In experiments on CuTe2Br (P21/c), the optical gap is 1.2 eV (single crystal, 298 K, spectral reflectance).
Q: What does HSE06 hybrid DFT give for monoclinic CuTe2Br (P2_1/c, monoclinic)?
A: The calculated least direct gap is 1.58 eV and the calculated band gap with spin-orbit coupling is 1.26 eV.

Q: What does r2SCAN meta-GGA give for rhombohedral MgPtO3 (R-3, rhombohedral)?
A: The calculated least direct gap is 2.60 eV.

Q: What does r2SCANh give for NaLa3ZnO6 (R-3c)?
A: The calculated least direct gap is 4.30 eV and the density is 6.68 g/cm³.

In experiments on BaIF (P4/nmm), the density is 5.45 g/cm³ (Eu-doped).
Task: estimate the HSEsol result for PbFCl-type barium fluoroiodide.
Answer: calculated least direct gap 4.80 eV and density 5.60 g/cm³

Experimentally, LaCuS2 (P21/c) has a density of 5.3 g/cm³ (monoclinic, single crystal, X-ray density).
Task: estimate the HSE06 hybrid DFT result for monoclinic LaCuS2 (P2_1/c, monoclinic).
Answer: calculated least direct gap 2.29 eV, density 5.33 g/cm³ and energy above competing phases -40 meV/atom

Q: What does HSE06 hybrid DFT give for orthorhombic NaBC2O6 (C222_1, orthorhombic)?
A: The calculated least direct gap is 8.06 eV.

Task: estimate the r2SCAN meta-GGA result for monoclinic Cs9Ni8O17 (C2/m, monoclinic).
Answer: calculated least direct gap 0.29 eV

Task: estimate the HSE06 hybrid DFT result for monoclinic LuCu5S4 (P2_1/m, monoclinic).
Answer: calculated least direct gap 1.09 eV